When an O atom (bonded to 2 In and 1 Zn; 3.09 Å from the defect) at an O vacancy holding one H (charge -1; as H on metal; the missing O was bonded to 2 In and 1 Ga; nearest metals Ga at 1.9 Å, In at 2.0 Å, In at 3.1 Å, Zn at 3.1 Å and In at 3.8 Å) in amorphous InGaZnO4 of low density (4.75 g/cm³) is calculated with r2SCAN meta-GGA (remark: such values missed their lab check; a learned potential made the glass; it may ionize in a larger cell; metals trap two of the electrons, and in HSE06 such forms are almost never as stable as charge +1), the quadrupole coupling C_Q of ¹⁷O is -4.37 MHz and the field-gradient asymmetry η is 0.89.